AuCu3-type Pt3Y(100) surface, terminated by half a plane of Pt over YPt
functional: r²SCAN
shift of the outer Pt atoms toward the vacuum, relative to the slab midplane: -0.23 angstrom